ligand-exchange pathway from TiF$_{4}$ + TiCl$_{4}$ to TiClF$_{3}$ + TiCl$_{3}$F in the gas phase | PW6B95-D3(BJ) on a saddle from the learned potential OrbMol-v2 (remark: not checked against measurements; DFT didn't confirm this saddle) | ΔE$_{el}$(separated reactants → TS) for step 2 of 2 on the singlet potential energy surface: -15.4 kJ mol⁻¹
reaction of gaseous Pt(CH$_{3}$)$_{2}$(cod) with AlH(CH$_{3}$)$_{2}$ to give PtH(CH$_{3}$)(cod) and Al(CH$_{3}$)$_{3}$, cod: 1,5-cyclooctadiene | ωB97M-V on a saddle from the learned potential OrbMol-v2 (remark: not checked against measurements; DFT didn't confirm this saddle) | ΔE$_{el}$(separated reactants → TS) for step 2 of 2 on the singlet potential energy surface: -76.6 kJ mol⁻¹